Calculated properties

crystal & case & method & remark & log10(k$_{∞}$/cm³ molecule⁻¹ s⁻¹) at 100 °C & log10(k$_{∞}$/cm³ molecule⁻¹ s⁻¹) at 200 °C & log10(k$_{∞}$/cm³ molecule⁻¹ s⁻¹) at 300 °C & log10(k$_{∞}$/cm³ molecule⁻¹ s⁻¹) at 400 °C \\
\hline
gas-phase protolysis Pt(CH3)2(cod) + HN(CH3)2 → Pt(N(CH3)2)(CH3)(cod) + CH4 & cod: 1,5-cyclooctadiene & transition-state theory with Eckart tunneling on ωB97M-V//ωB97X-D3(BJ) & this method missed its lab check on rates & -37.1 & -32.8 & -29.9 & -27.7 \\
abstraction reaction Cu(iPr-amd) + O -> Cu(CH$_{3}$CH(CH$_{2}$)NC(CH$_{3}$)NCH(CH$_{3}$)CH$_{3}$) + OH (gas phase) & iPr-amd: N,N'-diisopropylacetamidinate & transition-state theory with Eckart tunneling on PW6B95-D3(BJ)//ωB97X-D3(BJ) & not checked against measurements; in ωB97M-V at 300 °C it's limited by collisions, so only an upper bound; overstated, as the saddle lies below the reactants; the pair may be trapped as a complex & -9.2 & -9.2 & -9.1 & -9.1 \\